DFT results

Task: estimate the rev-vdW-DF2 result for subsurface nitrogen occupying an interstitial position in Mo(100) (4 N adatoms per cell (5.0 nm⁻²), the most weakly bound one moved to its preferred subsurface site no deeper than 2.15 Å while the rest remain adsorbed) (remark: this method missed its lab check on pure metals).
Answer: relative energy (on-surface nitrogen taken as zero) 2.31 eV

Task: estimate the r²SCAN+rVV10 on rescaled rev-vdW-DF2 geometries result for subsurface interstitial N under the Si/Ti-terminated Ti5Si3(0001) surface (the most weakly bound atom of an adsorbed layer of 4.2 N atoms/nm² (2 per cell), with the others left on the surface, most stable site up to 2.15 Å deep) (remark: the same calculation in rev-vdW-DF2 missed its lab check on pure metals; the slab may have a lower magnetic state; reference state: metastable, as a structure with one of the layer's atoms under the surface lies lower).
Answer: relative energy (on-surface nitrogen taken as zero) -2.60 eV

Task: estimate the RPBE on rescaled rev-vdW-DF2 geometries result for subsurface interstitial N under the Rh(100) surface (the most weakly bound atom of an adsorbed layer of 5.2 N atoms/nm² (3 per cell), with the others left on the surface, most stable site up to 2.15 Å deep) (remark: the same calculation in rev-vdW-DF2 missed its lab check on pure metals).
Answer: relative energy (on-surface nitrogen taken as zero) 1.27 eV

Q: What does r²SCAN+rVV10 on rescaled rev-vdW-DF2 geometries give for subsurface interstitial N under the Si-terminated NbSi2(10-12) surface (the most weakly bound atom of an adsorbed layer of 9.8 N atoms/nm² (10 per cell), with the others left on the surface, most stable site up to 2.15 Å deep) (remark: the same calculation in rev-vdW-DF2 missed its lab check on pure metals; the layer reconstructs the surface, and other reconstructions may be lower)?
A: The relative energy (on-surface nitrogen taken as zero) is -0.17 eV.